Computed values

1. orthorhombic Ni₂AsPO₈ (Imm2): TPSS (remark: doubtful: it includes the strain energy of another functional's geometry) formation energy referenced to the I41md phases of NiAsO₄ and NiPO₄ 4.477 meV atom⁻¹